Formula & Case & Method & Remark & Nearest-neighbour C_ads–Rh_surf distance [angstrom] & C–H bond length in the adsorbate [angstrom] \\
\hline
CH3 adsorbed on Rh(111) precovered with 4.0 CHC per nm² & 1.01 nm² cell & rev-vdW-DF2 & the surface itself rearranges; the layer rearranges into a lower form than its reference & 2.09 & 1.10 \\